* Rh (Fm-3m), adsorbed atomic C on the (111) surface, unreconstructed, with the B step (close-packed, with a triangular microfacet), on the vicinal (332) surface with terraces 12.3 Å wide, one C per 8.0 Å of step, with C in the terrace's middle, in an hcp hollow, bonded to 3 Rh of the terrace: DFT-PBEsol (remark: converged only to about 0.04 eV) change in work function (Φ − Φ$_{clean}$) 0.14 eV
* Cu (Fm$\bar{3}$m, cubic), germanium as a solute on the (111) face, unreconstructed vicinal (557), A-type steps, 12.4 Å terraces, Ge substituting for a surface-layer Cu atom at the step foot, one per 7.6 Å of step length: DFT-PBEsol (remark: converged only to about 0.04 eV) change in work function (Φ − Φ$_{clean}$) 0.05 eV